a Ge dangling bond (backed by three Ge) with added NH2 near the interface of Al2O3 on Ge(001), 0.5 Å into the Ge from interface 2, the lower (001) face of Ge against Al2O3
functional: DFT (r2SCAN)
remark: one site in one model; the site was built around H, so may be tight; a lower structure may be missing; its depth differs with its charge; not checked against measurements
Eb (positive if bound) relative to an isolated NH2 radical at fixed charge 0: 2.79 eV
binding energy of NH2 (positive for bound) referenced to the free NH2 radical, EF at the valence-band maximum of Ge: 2.66 eV
energy released on binding a free NH2 radical, Fermi level at the middle of the Ge band gap: 2.53 eV
NH2-radical binding energy, positive if bound, Fermi level at the conduction-band bottom of Ge: 2.40 eV